First-principles data

Crystal; Symmetry; Case; Functional; Remark; Result
SnCdO₂; Cm; -; DFT-LDA; doubtful; density of states within about 0.2 eV of the Fermi level 0.015 states/eV per atom
TiAl; P4/nmm; -; r2SCAN meta-GGA; -; "density of states within about 0.2 eV of the Fermi level 0.912 states/eV per atom; mean Fermi velocity 2.585 10⁵ m/s"
NbMoS4; -; sheet; DFT (PBEsol); -; density of states within about 0.2 eV of the Fermi level 0.482 states/eV per atom
hcp Re; P6₃/mmc; -; r2SCAN meta-GGA; -; "density of states within about 0.2 eV of the Fermi level 0.800 states/eV per atom; mean Fermi velocity 5.722 10⁵ m/s"
MoReS₃Se; -; two-dimensional crystal, uniaxial ε = +1.5% along the shortest lattice translation; DFT (PBEsol); -; "density of states within about 0.2 eV of the Fermi level 0.520 states/eV per atom; energy relative to the unstrained cell 2.035 meV/atom; uniaxial stress, positive in tension 1.455 N/m"
ordered Sn₀.₃₇₅Si₀.₆₂₅; R3m; -; DFT (PBE); doubtful; density of states within about 0.2 eV of the Fermi level 0.024 states/eV per atom
In₂SbBr; P6̄m2; at 4 GPa; PBE+D3(BJ); -; density of states within about 0.2 eV of the Fermi level 0.374 states/eV per atom
L10 TiGa; -; +2.4% [001] uniaxial strain, lateral dimensions fixed; DFT (PBE); -; "density of states within about 0.2 eV of the Fermi level 0.741 states/eV per atom; mean Fermi velocity 4.105 10⁵ m/s; energy relative to the unstrained cell 4.438 meV/atom; uniaxial stress, positive in tension 4.214 GPa"
CoB; Pnma; +2.4% uniaxial strain along [010]; DFT (PBEsol); doubtful; density of states within about 0.2 eV of the Fermi level 0.180 states/eV per atom
Mn₂AlSb; P2₁; -; LAK; -; "density of states within about 0.2 eV of the Fermi level 0.560 states/eV per atom; spin polarisation near the Fermi level -33.54 %; largest spin moment on one atom 3.166 μB"
PtPd; Pm-3m; -; DFT-LDA; -; "density of states within about 0.2 eV of the Fermi level 1.095 states/eV per atom; mean Fermi velocity 5.279 10⁵ m/s"
Ta₃W₂C₅; C2/m; -; r2SCAN meta-GGA; -; density of states within about 0.2 eV of the Fermi level 0.342 states/eV per atom
Ni₃Zn; Pm3̄m; -; DFT-LDA; -; "density of states within about 0.2 eV of the Fermi level 1.030 states/eV per atom; mean Fermi velocity 2.455 10⁵ m/s; spin polarisation near the Fermi level -42.64 %; shear modulus (Hill average) 77.03 GPa; Young's modulus (Hill average) 207.3 GPa; elastic constant C11 273.3 GPa"
InBi₃Te₃; R3m; +3% (0001) biaxial strain, out-of-plane dimension fixed; optB88-vdW; doubtful: the average over energy may be far from the value at the Fermi level itself, and can even change the other way; density of states within about 0.2 eV of the Fermi level 0.242 states/eV per atom
Pb₅C₄Ge; R3m; -; r²SCAN+SOC; -; density of states within about 0.2 eV of the Fermi level 0.211 states/eV per atom
WP2; C2/m; -; LAK; -; density of states within about 0.2 eV of the Fermi level 0.235 states/eV per atom